CaMnO<sub>2</sub> (No. 141)
functional: DFT-PBE
formation energy: -2.08 eV atom⁻¹

ditantalum silicide (No. 140), (001) plane strained biaxially by +1.5%
functional: DFT-PBEsol
a-axis lattice constant: 6.236 Å
unit-cell edge length c: 4.986 Å
density: 13.36 g/cm^3
average nearest-neighbor distance: 2.595 Å
shortest Si–neighbor distance in the first coordination shell: 2.493 Å
maximum distance from Si to its first-shell neighbors: 2.646 Å
experiment: unstrained Ta2Si (Al2Cu type, tetragonal, I4/mcm): a = 6.157, c = 5.039 Å; unstrained Ta2Si (tetragonal, I4/mcm): density = 13.54 g/cm³ (X-ray density)